Simulation summary

Compound	Case	Method	Remark	C 1s core-level binding energy (CLBE, from the surface's pre-adsorption vacuum level, aligned to one measured peak) [eV]
α-cristobalite SiO2(101) with 4.9 single silanols per nm²	C atom (in C9H17N2Zr; bonded to H, 2 C and Zr; one of 5 alike) of the adsorbed product of the step O-H* + ZrCp(NMe2)3 → O-Zr(C5H5)(NMe2)2* + HNMe2, coverage 0.61 per nm²	r2SCAN ΔSCF on r2SCAN+rVV10 geometries	its lab check passed, but had no case like this; the product may have lower forms	290.21